Calculated properties

HSE06-D3(BJ) on r2SCAN+rVV10 geometries predicts that one H2O molecule on free-standing monolayer h-BN with a 13-atom hole (the three rings about one B) whose 9 rim atoms each carry one H (at the transition state for passing through) has a theoretical occupied–unoccupied gap at the Brillouin-zone centre (92-atom periodic sheet) of 5.11 eV.

HSE06-D3(BJ) on r2SCAN+rVV10 geometries gives one Ne atom on free-standing monolayer 1H-WSe2 with one Se vacancy in the upper face (in its well within the opening) (remark: new bonds form within the sheet) a theoretical occupied–unoccupied gap at the Brillouin-zone centre (80-atom periodic sheet) of 1.08 eV.

HSE06-D3(BJ) on r2SCAN+rVV10 geometries predicts that one H2 molecule on free-standing monolayer 1H-MoS2 with a vacancy of one Mo and three of its S neighbours (cut from the upper face) (chemisorbed) (remark: the defect has reconstructed, with an atom moved to another site; one such state, which may not be the lowest) has a theoretical occupied–unoccupied gap at the Brillouin-zone centre (77-atom periodic sheet) of 1.37 eV.